DFT results

Q: What does DFT (r2SCAN) give for the (010) surface of BeZn3SeTe3 [Cm] (6.2 Å film)?
A: The E$_{vac}$ − E$_{CBM}$ is 3.43 eV.